C₈H₈BF₂LiN₂O₄ (space group P2₁/m) was studied in r2SCAN+rVV10, where its avg. Bader charge (Li) equals 0.92 e, its avg. Bader charge (B) equals 2.47 e, its avg. Bader charge (C) equals 0.71 e, its avg. Bader charge (O) equals -1.29 e, its avg. Bader charge (N) equals -1.38 e and its avg. Bader charge (H) equals 0.07 e.

Within r²SCAN, NaPtAlO₄ (space group Imma) is found to have a slope of E_g versus pressure of 25.2 meV/GPa, a calculated volume deformation potential of the band gap a_V of -3.75 eV, a calculated derivative of the smallest direct gap with respect to ln V of -3.59 eV and a hydrostatic bulk modulus of 149 GPa.

Within r2SCAN+U, V₄O₇F₅ (space group P1) is found to have a distance to the convex hull of 37 meV per atom and a mass per unit volume of 3.38 g/cm^3.

BaIrSb₂ (space group R3̄m) was studied in r2SCAN+rVV10, where its mean Ba Bader volume equals 27.8 Å³, its mean Ir Bader volume equals 25.4 Å³ and its mean Sb Bader volume equals 27.3 Å³.